DFT results

Task: estimate the ωB97X-D3(BJ) result for gaseous Ru(O2CH) (name: (formato)ruthenium).
Answer: minimum center–ligand bond length r(Ru–O) 2.229 Å, maximum Ru–O distance (central atom to ligand) 2.237 Å and O–Ru–O angle 59 degrees

Task: estimate the ωB97X-D3(BJ) result for gaseous Ru(OAc)3⁺ (triplet, cation of: tris(acetato)ruthenium).
Answer: minimum center–ligand bond length r(Ru–O) 1.957 Å, maximum Ru–O distance (central atom to ligand) 2.058 Å, smallest oxygen–ruthenium–oxygen angle 65 degrees and max. bond angle O-Ru-O 166 degrees